First-principles data

4H-SiC, vacancy on the Si sublattice next to As substituting for Si, 4H polytype, charge -1, spin 1, on the quasi-cubic site of Si and the quasi-cubic site of Si, about C1 symmetry, nucleus: C with 3 Si at 1.83 to 1.84 Å, with the most spin by DFT-HSE06 => isotropic HFCC for ¹³C 60.8 MHz, dipolar part of the ¹³C hyperfine interaction, (A∥ − A_iso)/2 29.2 MHz, atomic spin population (Voronoi partitioning) 0.678 electrons, s contribution to the site's PAW-sphere spin magnetisation 0.028 electrons, Np↑ − Np↓ in the atom's PAW sphere 0.334 electrons